Within DFT (r2SCAN), beta-AgI is found to have a d_h of 0.9 pC/N, a minimum principal converse piezoelectric coefficient d with the field along the polar axis of -8.7 pC/N, a maximum shear-mode piezoelectric charge coefficient of 27.8 pC/N and a highest piezoelectric coupling k² for thickness-shear vibration of 7.3 %.
Within DFT (r2SCAN), TiZr15Zn16N32 in No. 1 is found to have a d_h of 62.7 pC/N, a maximum shear-mode piezoelectric charge coefficient of 221.6 pC/N and a highest piezoelectric coupling k² for thickness-shear vibration of 59.7 %.
Within DFT (r2SCAN), orthorhombic MgGeN2 in No. 33 is found to have a d_h of 0.6 pC/N, a minimum principal converse piezoelectric coefficient d with the field along the polar axis of -3.8 pC/N, a maximum shear-mode piezoelectric charge coefficient of 8.2 pC/N, a highest piezoelectric coupling k² for thickness-shear vibration of 7.8 % and a figure of merit for sensing in a substrate-clamped film of 12.3 GV/m.
Within DFT (r2SCAN), rhombohedral BN is found to have a d_h of 3.3 pC/N, a minimum principal converse piezoelectric coefficient d with the field along the polar axis of 0.0 pC/N, a maximum shear-mode piezoelectric charge coefficient of 3.3 pC/N and a highest piezoelectric coupling k² for thickness-shear vibration of 0.7 %.